electron-induced heterolysis CuF(OH) → CuF⁺ + OH⁻ in the gas phase / ωB97M-V//ωB97X-D3(BJ) (remark: not checked against measurements) / thermochemical threshold E_th(0 K) 11.45 eV
gas-phase EI fragmentation pathway WOBr3 + e⁻ → WBr3 + O⁺ + 2e⁻ / r²SCAN-D4//ωB97X-D3(BJ) (remark: not checked against measurements) / thermochemical threshold E_th(0 K) 20.97 eV
the gas-phase dissociative ionization e⁻ + ScEtCl2 → ScCl2 + C2H5⁺ + 2 e⁻ / PBE0-D3(BJ)//ωB97X-D3(BJ) (remark: not checked against measurements) / thermochemical threshold E_th(0 K) 11.06 eV
formation of the PCl2⁺/Br⁻ ion pair in electron collisions with free PCl2Br molecules / PBE0-D3(BJ)//ωB97X-D3(BJ) (remark: not checked against measurements) / thermochemical threshold E_th(0 K) 8.05 eV
gas-phase dissociative electron attachment e⁻ + BMeI → BI⁻ + CH3 / CCSD(T)//ωB97X-D3(BJ) (remark: not checked against measurements) / thermochemical threshold E_th(0 K) 2.29 eV
gas-phase dissociative ionization e⁻ + CHF2CHF → CHF=CHF + F⁺ + 2 e⁻, parent molecule: 1,2,2-trifluoroethyl radical / CCSD(T)//ωB97X-D3(BJ) (remark: not checked against measurements) / thermochemical threshold E_th(0 K) 19.67 eV
gas-phase DEA reaction CuCl(OH) + e⁻ → Cu(OH) + Cl⁻ / r²SCAN-D4//ωB97X-D3(BJ) (remark: not checked against measurements; the double hybrid and the other functionals disagree) / thermochemical threshold E_th(0 K) 0.08 eV
gas-phase dissociative ionization e⁻ + InCl2(dmp) → InCl2 + dmp⁺ (rearranged) + 2 e⁻, dmp: 3-dimethylaminopropyl / B2GP-PLYP-D3(BJ)//ωB97X-D3(BJ) (remark: not checked against measurements) / thermochemical threshold E_th(0 K) 8.52 eV
gas-phase dissociative electron attachment e⁻ + NHSiMe3 → SiMe3 + NH⁻, parent molecule: trimethylsilylaminyl radical / PBE0-D3(BJ)//ωB97X-D3(BJ) (remark: not checked against measurements) / thermochemical threshold E_th(0 K) 3.59 eV
gas-phase dissociative ionization e⁻ + TaCl(OEt) → TaCl + OEt⁺ (rearranged) + 2 e⁻ / B2GP-PLYP-D3(BJ)//ωB97X-D3(BJ) (remark: not checked against measurements; a ground state's spin is unsure; spin-contaminated) / thermochemical threshold E_th(0 K) 11.89 eV
electron ionization of gaseous Mo(CO)4(OH2) with neutral loss of Mo(CO)4 to leave H2O⁺ and 2 free electrons / r²SCAN-D4//ωB97X-D3(BJ) (remark: not checked against measurements) / thermochemical threshold E_th(0 K) 13.30 eV
the gas-phase dissociative ionization e⁻ + GaMe2(nBu) → GaMe2⁺ + nBu + 2 e⁻ / r²SCAN-D4//ωB97X-D3(BJ) (remark: not checked against measurements) / thermochemical threshold E_th(0 K) 8.81 eV